First-principles data

With r2SCAN meta-GGA, we obtain for LiSr2Fe2N3 (space group C2/c) a mean spins with what they induce (Fe) of 2.88 μB. With r2SCAN+rVV10, we obtain for Ba4GaBi8 (space group Pmm2) a mean Bader basin volume (Ba) of 29.1 Å³, a mean Bader basin volume (Ga) of 22.7 Å³ and a mean Bader basin volume (Bi) of 40.5 Å³. Calculations on RuAsTe (space group P21/c) with r2SCAN shifted to the HSE06 gap yield a computed onset above band gap of 0.23 eV, an onset of direct absorption at 10 per μm of 1.97 eV, a direct absorption at 589 nm of 22 per μm and an efficiency of an ideal solar cell 0.5 μm thick by direct absorption of 21.8 %. Calculations on ScCoSb (space group F-43m) with r2SCAN meta-GGA yield a formation energy of -0.6 eV per atom. Calculations on Mg2PbBi2 (space group P-3m1) with r2SCAN+SOC yield a r2SCAN gap with the coupling of 0.00 eV. Calculations on monoclinic Ga2GeBr8 (space group C2/m, No. 12) with r2SCAN+rVV10 yield a field gradient Vzz (Ga) of -3.87 ×10²¹ V/m², a field gradient's asymmetry (Ga) of 0.41, a quadrupole coupling size (Ga) of 16.0 MHz, a highest NQR line (Ga) of 8.21 MHz, a field gradient Vzz (Ge) of 1.60 ×10²¹ V/m² and a field gradient's asymmetry (Ge) of 0.95. With r2SCAN meta-GGA, we obtain for orthorhombic CaSi6N8 (space group Imm2, No. 44) an electron density of states mass of 1.9 m_e, an effective density of conduction states at 300 K of 6.5e+19 per cm³, a distance to the next conduction band of 1.43 eV, a hole mass of 1.8 m_e, a hole density of states mass of 3.5 m_e and an effective density of valence states at 300 K of 1.7e+20 per cm³. Calculations on hexagonal Sc6CrGa2 (space group P-62m, No. 189) with r2SCAN meta-GGA yield a unscreened plasma energy of free electrons of 2.74 eV, a least unscreened plasma energy over polarisations of 1.23 eV, a lowest plasmon of 13.72 eV, a plasmonic quality −ε1/ε2 at 633 nm of 0.04, a sunlight absorbed by an opaque piece of 49 % and a daylight through a 10 nm film of 36 %.